DFT results

Calculations on the (210) surface of HfMgTeO6 in P42nm with r2SCAN (remark: may be polar) yield a surface energy per unit area of 1.66 J/m^2.